DFT results

| compound | case | method | remark | avg. bond length (stretching bonds) [Å] |
|---|---|---|---|---|
| Si(100)-(2×1), with one NH2 and one H on each dimer, and every NH2 on the same side of the row | band of the symmetric N-H stretch of NH2 bonded to Si (one mode per cell) at the reacting site after the step N-H* + SiMe3(NMe2) → N-SiMe3* + HNMe2, 1.2 nm² cell | DFT-PBEsol | the product may have lower forms | 1.025 |
| amorphous SiO2 surface with 4.1 OH groups per nm² | band of the O-H stretch of hydrogen-bonded OH bonded to Si (the 2nd highest in wavenumber of 3 such; one mode per cell) at the reacting site before the step O-H* + HfCl4 → O-HfCl3* + HCl, cell covering 1.5 square nanometres | rev-vdW-DF2 | one small patch, and a learned potential made the glass | 0.985 |